| Compound | Symmetry | System | lab value | Theory | Remark | Result |
|---|---|---|---|---|---|---|
| Zn3Ta2O8 | C2/c | - | - | PBEsol | - | net moment 0.00 μB per atom |
| Hf4N5 | I4/m, no. 87 | - | - | the Boltzmann equation for a metal (r2SCAN, scaled by Ziman's formula, with PBEsol's spin-orbit correction) | - | phonon-limited resistivity at 77 K by Ziman's formula in r2SCAN, with any correction for spin-orbit coupling 8.94 μΩ cm |
| Zr4AsTe5 | C2/m, no. 12 | - | - | r2SCAN | - | volume 27.8 Å³ per atom |
| Pd4S | P-421c | - | - | isotropic Eliashberg theory in r2SCAN | - | superconducting temperature by isotropic Eliashberg theory in r2SCAN, with any correction for spin-orbit coupling 0.1 K |
| rubidium tetrafluoroaluminate (001) surface | P4/mbm, no. 127 | - | - | r2SCAN+rVV10 | may be polar | surface energy 2.58 J/m² |
| Ca2BeN2 | I4/mmm, no. 139 | - | - | r2SCAN, without spin-orbit coupling, over all directions | - | mean electron mass 0.37 electron masses |
| NaCl-type thulium nitride | - | - | - | HSE06 | 4f levels left out | computed band gap 1.00 eV |
| Y2Ni2Hg | Immm, no. 71 | - | - | r2SCAN | - | mean linear thermal expansion at 300 K in the full quasi-harmonic approximation by r2SCAN 14.5 10⁻⁶/K; share of the positive part of the expansion at 300 K that modes with a negative Grüneisen parameter cancel, by r2SCAN 0.00 % |
| Ag2GeTeS2 | Cmc2_1, no. 36 | - | - | r2SCAN | - | density 5.26 g/cm³; cohesive energy 3.18 eV/atom |
| La3Ni2Si2N3 | I4/mmm, no. 139 | - | - | r2SCAN+rVV10 | - | density 6.64 g/cm³; energy above competing phases -6 meV/atom; cohesive energy 5.96 eV/atom; states at Fermi level 0.38 per eV per atom |
| Ce3Au2Bi2Sb | P6_3/mmc, no. 194 | - | - | r2SCAN+rVV10 | - | energy of formation -0.97 eV per atom |
| ZnAlPS | R3m | compare: mixture | - | PBEsol against the same mixture relaxed again | - | energy in PBEsol above the mixture of its competing phases -7 meV per atom |
| Cu2MgSiS4 | Pmn21 | - | - | r2SCAN | - | energy of formation -0.85 eV per atom |
| Ga2Sn2S5 | Pna21 | temperature: 300 | - | PBEsol | - | lattice thermal conductivity along c at 300 K by the Boltzmann equation in PBEsol 1.19 W/(m K) |
| Laves phase Mg2Cu3Si | - | - | - | r2SCAN | - | net moment 0.00 μB per atom |
| Bi6MoO12 | R-3, no. 148 | temperature: 900, bands: hse06, doping: 19 | - | Boltzmann transport at a constant relaxation time (r2SCAN's bands fitted to HSE06's, with spin-orbit coupling) | - | Seebeck coefficient with 10¹⁹ holes per cm³ at 900 K from the bands alone 520 μV/K; conductivity mass with 10¹⁹ holes per cm³ at 900 K 1.59 mₑ; complexity factor with 10¹⁹ holes per cm³ at 900 K 1.3; peak power factor with holes at 900 K for 10 fs 30.9 μW/(cm K²); peak power factor with holes at 900 K for 10 fs along the best axis 38.3 μW/(cm K²); ratio of the best axis's peak power factor with holes at 900 K to the worst axis's at that doping 2.4 |
| YAl7N8 (023) surface | Cm, no. 8 | - | - | r2SCAN | - | surface energy 1.84 J/m² |
| GeSb3Se6 | R3, no. 146 | - | - | rev-vdW-DF2 | - | net moment 0.00 μB per atom |
| germanium monoxide | P2_12_12_1, no. 19 | - | GeO (amorphous): refractive index 1.78 | r2SCANh, of the electrons alone, at long wavelengths | - | birefringence 0.317; refractive index 2.448 |
| Cu2ZnSiTeS3 | Cm, no. 8 | - | - | HSE06, with r2SCAN's spin-orbit correction | - | computed band gap in the photodiode 1.85 eV |
| Mg8Mn3O11 | R-3m | - | - | HSE06, on the structure from r2SCAN+U, of the electrons alone, at long wavelengths | - | birefringence 0.017; refractive index 1.838 |
| Zn2InPN4 | Pmn2_1, no. 31 | - | - | HSE06 | - | computed band gap 2.86 eV |
| Mo3B4 | Immm, no. 71 | - | - | r2SCAN | - | resistivity at 300 K of a square wire 8 nm wide in r2SCAN, with any correction for spin-orbit coupling 27.6 μΩ cm; Drude lifetime of the electrons at 300 K in r2SCAN, with any correction for spin-orbit coupling 5.5 fs; phonon-limited resistivity at 77 K by Ziman's formula in r2SCAN, with any correction for spin-orbit coupling 2.65 μΩ cm; plasma energy in r2SCAN, with any correction for spin-orbit coupling 6.15 eV; rise of the phonon-limited resistivity with temperature at 300 K in r2SCAN, with any correction for spin-orbit coupling 0.405 % per K; ratio of the highest to the lowest resistivity by direction 1.46 |
| CdTi2O5 | Cmcm, no. 63 | gap: HSE06, wavelength: 589, thickness: 500 | - | an independent-particle absorption spectrum (r2SCAN, shifted to HSE06's gap) | - | computed height of the onset of absorption above the band gap 0.03 eV; refractive index at 589 nm 1.95; birefringence at 589 nm 0.167 |
| MgNi4Pt (331) surface | F-43m, no. 216 | - | - | r2SCAN | - | surface energy 1.89 J/m² |
| cubic indium germanate | - | - | - | r2SCAN | - | lattice thermal conductivity in its best direction at 300 K by the Boltzmann equation in r2SCAN 2.62 W/(m K) |
| W2Fe3Si | P6_3/mmc, no. 194 | - | - | r2SCAN | - | density 12.33 g/cm³; energy above competing phases -8 meV/atom; cohesive energy 5.92 eV/atom; states at Fermi level 0.51 per eV per atom |
| Sc6Se5S | C2/m | - | - | r2SCAN | only rough, in a semimetal | ratio of the second-greatest to the greatest of the three principal plasma energies 0.70 |
| Zn2SnGeN4 | Pmn2_1, no. 31 | - | - | r2SCAN | - | energy of formation -0.20 eV per atom |
| MnFe4Ga | P-1 | - | - | r2SCAN+DMFT at 600 K with a fixed double counting, paramagnetic, from the conductivity under 0.5 eV | - | plasma energy of the conductivity under 0.5 eV by DMFT 4.14 eV |
| NiSeO4 | Cmcm | - | - | HSE06 | - | computed band gap 4.36 eV |
| BaMnSe2 | Pnma, no. 62 | - | - | r2SCAN+rVV10 | - | energy of formation -1.68 eV per atom |